Calculated properties

With HSE06@PBE, we obtain for tetragonal NaCsS (#129) (at 1.5 GPa) a calculated direct band gap of 3.783 eV.